VMnLiF6 (P4_2nm); r2SCAN + spin-orbit coupling; orbital moment per V atom (M ∥ c) -0.038 μ_B; vanadium orbital moment m_orb for S ∥ a -0.032 μ_B
CoScC (C2/m); r2SCAN; enthalpy of formation -0.31 eV atom⁻¹
Ga2ZnFe5 (I4/mmm); r2SCAN; PDOS(E_F) of iron 3d orbitals per eV per atom of Fe 0.49; PDOS(E_F) of zinc 3d orbitals per eV per atom of Zn 0.011; PDOS(E_F) of gallium 4s orbitals per eV per atom of Ga 0.028; PDOS(E_F) of gallium 4p orbitals per eV per atom of Ga 0.27
Sn5Te4S (I4/mmm); r2SCAN+rVV10; Fermi-level density of states 0.047 per eV per atom